First-principles data

Compound, Symmetry, Method, Remark, Result
Hf2 Hg1, "I4/mmm, no. 139", DFT (r2SCAN), -, middle principal plasma frequency normalised by the highest 1; α_sol (flat surface) 49 %; luminous transmittance in daylight (10 nm film) 22 %; plasmonic FOM (−Re ε/Im ε) at 350 nm 0.15; optical reflectance for 350 nm light 52 %; ΔR between polarizations at 350 nm 5 points
Li2SrZn2Si2, R-3m, DFT (r2SCAN), -, middle principal plasma frequency normalised by the highest 1; α_sol (flat surface) 54 %; luminous transmittance in daylight (10 nm film) 21 %; plasmonic FOM (−Re ε/Im ε) at 633 nm 0.00; optical reflectance for 633 nm light 46 %; ΔR between polarizations at 633 nm 3 points
Hf2 S1, "P63/mmc, no. 194", DFT (r2SCAN), -, middle principal plasma frequency normalised by the highest 0.98; α_sol (flat surface) 53 %; luminous transmittance in daylight (10 nm film) 25 %; plasmonic FOM (−Re ε/Im ε) at 633 nm 0.00; optical reflectance for 633 nm light 51 %; ΔR between polarizations at 633 nm 14 points
D019 WIr3, -, DFT (r2SCAN), -, middle principal plasma frequency normalised by the highest 0.87; α_sol (flat surface) 40 %; luminous transmittance in daylight (200 nm film) 0.00 %; plasmonic FOM (−Re ε/Im ε) at 555 nm 0.00; optical reflectance for 555 nm light 57 %; ΔR between polarizations at 555 nm 11 points
Hf4C3, C2/m, r2SCAN+rVV10, -, middle principal plasma frequency normalised by the highest 0.79; α_sol (flat surface) 53 %; luminous transmittance in daylight (10 nm film) 33 %; plasmonic FOM (−Re ε/Im ε) at 633 nm 0.00; optical reflectance for 633 nm light 45 %; ΔR between polarizations at 633 nm 2 points
As1 C2 Ho4, "Cmcm, no. 63", DFT (r2SCAN), "only rough, in a semimetal", middle principal plasma frequency normalised by the highest 0.91
C6 Nb1 Ta5, "C2/m, no. 12", DFT (r2SCAN), -, middle principal plasma frequency normalised by the highest 0.98; α_sol (flat surface) 31 %; luminous transmittance in daylight (10 nm film) 46 %; plasmonic FOM (−Re ε/Im ε) at 633 nm 0.93; optical reflectance for 633 nm light 65 %; ΔR between polarizations at 633 nm 1 points
La3IrSn, Pnma, DFT (r2SCAN), -, middle principal plasma frequency normalised by the highest 0.98; α_sol (flat surface) 48 %; luminous transmittance in daylight (10 nm film) 29 %; plasmonic FOM (−Re ε/Im ε) at 633 nm 0.04; optical reflectance for 633 nm light 53 %; ΔR between polarizations at 633 nm 7 points
Ir2 Y1 Zr3, "Pmc21, no. 26", DFT (r2SCAN), -, middle principal plasma frequency normalised by the highest 0.81; α_sol (flat surface) 49 %; luminous transmittance in daylight (10 nm film) 26 %; plasmonic FOM (−Re ε/Im ε) at 633 nm 0.00; optical reflectance for 633 nm light 49 %; ΔR between polarizations at 633 nm 5 points
Rh4 Ru5, "I4/mmm, no. 139", r2SCAN+rVV10, -, middle principal plasma frequency normalised by the highest 0.86; α_sol (flat surface) 18 %; luminous transmittance in daylight (10 nm film) 7 %; plasmonic FOM (−Re ε/Im ε) at 1550 nm 1.18; optical reflectance for 1550 nm light 91 %; ΔR between polarizations at 1550 nm 1 points
Cl3 La3 S1, "I4132, no. 214", DFT (r2SCAN), -, middle principal plasma frequency normalised by the highest 1; α_sol (flat surface) 49 %; luminous transmittance in daylight (10 nm film) 66 %; plasmonic FOM (−Re ε/Im ε) at 633 nm 0.74; optical reflectance for 633 nm light 52 %; ΔR between polarizations at 633 nm 0 points
LaMg12, I4/mmm, DFT (r2SCAN), -, middle principal plasma frequency normalised by the highest 0.63; α_sol (flat surface) 23 %; luminous transmittance in daylight (10 nm film) 22 %; plasmonic FOM (−Re ε/Im ε) at 633 nm 1.29; optical reflectance for 633 nm light 80 %; ΔR between polarizations at 633 nm 3 points
Fe3Co, P4/mmm, DFT (r2SCAN), -, middle principal plasma frequency normalised by the highest 0.95; α_sol (flat surface) 38 %; luminous transmittance in daylight (10 nm film) 24 %; plasmonic FOM (−Re ε/Im ε) at 633 nm 0.04; optical reflectance for 633 nm light 53 %; ΔR between polarizations at 633 nm 2 points
La2CoSb4, P-4m2, DFT (r2SCAN), -, middle principal plasma frequency normalised by the highest 0.84; α_sol (flat surface) 44 %; luminous transmittance in daylight (200 nm film) 0.00 %; plasmonic FOM (−Re ε/Im ε) at 555 nm 0.00; optical reflectance for 555 nm light 45 %; ΔR between polarizations at 555 nm 9 points
Pd16B3, C2/c, DFT (r2SCAN), -, middle principal plasma frequency normalised by the highest 0.96; α_sol (flat surface) 35 %; luminous transmittance in daylight (10 nm film) 27 %; plasmonic FOM (−Re ε/Im ε) at 633 nm 0.46; optical reflectance for 633 nm light 62 %; ΔR between polarizations at 633 nm 2 points
Mo1 Nb2, "I4/mmm, no. 139", r2SCAN+rVV10, -, middle principal plasma frequency normalised by the highest 1; α_sol (flat surface) 32 %; luminous transmittance in daylight (10 nm film) 16 %; plasmonic FOM (−Re ε/Im ε) at 633 nm 0.11; optical reflectance for 633 nm light 60 %; ΔR between polarizations at 633 nm 1 points